Calculated properties

MgLa$_2$Si$_2$ in P4/mbm, no. 127, calcium substituting for lanthanum, 1 out of 12 by hybrid DFT (HSE06) => substitution energy 1.0 eV
trirutile Ta$_2$VO$_6$, silicon substituting for oxygen (site 1 of 2), 1 out of 24 by PBEsol+DMFT (remark: not the ground state) => largest paramagnetic-state d-shell local moment at long times 2.884 μB, largest instantaneous d-shell magnetic moment 2.988 μB
MoRu$_{10}$Co in R-3, no. 148 by DFT (r2SCAN) => D(E) averaged from about 0.4 eV below to about 0.4 eV above E$_F$ 1.073 states/eV per atom
La$_2$Pd$_2$In in P4/mbm, no. 127, (100)-oriented surface, 11.7-Å-thick slab by DFT-PBEsol => surface energy γ 1.3 J m-2
VTaO$_4$ in I-4m2, no. 119 by PBEsol+DMFT => largest paramagnetic-state d-shell local moment at long times 1.943 μB, largest instantaneous d-shell magnetic moment 2.156 μB
Ba$_2$TeSe in P4/mmm, no. 123 by hybrid DFT (HSE06) => crystallographic density D$_x$ 5.773 g/cm³, average nearest-neighbor distance ⟨d$_{NN}$⟩ 3.556 Å, mean separation ⟨d⟩ between tellurium and its 8 closest neighbors 3.556 Å, mean separation ⟨d⟩ between selenium and its 8 closest neighbors 3.556 Å
NaAgF4 in I4/mcm, neutral Na vacancy, 24-atom cell by DFT-PBEsol (remark: doubtful: the moment doesn't fit the electron count, so bands are partly filled on this k-mesh) => cell spin magnetic moment 0.846 μB, highest spin magnetic moment among all atomic sites 0.085 μB
Co$_2$Pt$_2$Cu in Imm2, no. 44, (110)-oriented surface, 6.4-Å-thick slab by HISS => theoretical energy band gap 0.0 eV